DFT results

Calculations on ZnCu2I2Cl2 in Cmm2, orthorhombic with GFN1-xTB (tight binding) yield a V/N of 27.9 Å3/atom.

Calculations on SrSi2-type barium silicide (-1.2% (001) biaxial strain) with DFT (r2SCAN) yield a density of 4.257 g/cm^3, an average nearest-neighbor distance of 2.743 Å, a shortest Si–neighbor distance in the first coordination shell of 2.434 Å, a d_max from Si to its first coordination shell of 2.443 Å and a strain perpendicular to the (001) plane of 1.011 %. In experiments on unstrained BaSi2 (orthorhombic BaSi2 type, Pnma), the density is 3.54 g/cm³.

Calculations on strontium silicofluoride in R-3, rhombohedral with hybrid DFT (HSE06) yield a calculated direct band gap of 9.324 eV.

With HISS, we obtain for GaRuSr in P4/nmm, tetragonal a calculated bandgap of 0.00 eV.

Calculations on ordered Ta1.5Nb2.5Au in Amm2, orthorhombic (pressure: 4 GPa) with DFT (r2SCAN) yield a density of states N(E) averaged over approximately EF ± 0.2 eV of 0.865 states/eV per atom.

Calculations on WPbO5 in Cm, monoclinic with optB86b-vdW (remark: doubtful: it includes the strain energy of another functional's geometry) yield a formation energy per atom of -1.61 eV/atom.

With SevenNet-l3i5 (machine-learned potential), we obtain for InB3N4 in Cm, monoclinic (-1% (001) biaxial strain) a strain energy per atom of 2.184 meV/atom and an average in-plane stress (tensile positive) of -3.798 GPa.

With DFT (r2SCAN), we obtain for CdMgSSe in R3m, rhombohedral (-2.25% (0001) biaxial strain) (remark: without LO-TO splitting) an ω_max(Γ) of 327 cm⁻¹.

Calculations on Zn5Se2Te3 in R3m with MACE-MPA-0+D3(BJ) (machine-learned potential) yield an elastic stiffness coefficient c44 of 17.11 GPa, a Poisson's ratio (Voigt–Reuss–Hill average) of 0.331, an isotropic aggregate VP of 3.821 km s⁻¹, a speed of sound (shear waves, polycrystal) of 1.919 km s⁻¹ and a θD from elastic constants of 215.6 K.

With hybrid DFT (HSE06), we obtain for Pt3PdTi4Ge4 in P-43m, cubic a V/N of 17.3 Å3/atom.

With hybrid DFT (HSE06), we obtain for cubic NiIrSr2O6 a calculated bandgap of 1.72 eV.

With PET-OMat-S+D3(BJ) (machine-learned potential), we obtain for ordered Sc0.2In0.8N in I-4m2, tetragonal a lowest zone-center optical phonon frequency (negative if imaginary) of 73.25 cm⁻¹, an average κL at 300 K of 49.49 W/mK, a phonon thermal conductivity perpendicular to the c-axis at 300 K of 59.86 W/mK and a Tr(κL)/3 at 300 K with zero isotopic mass variance of 49.82 W/mK.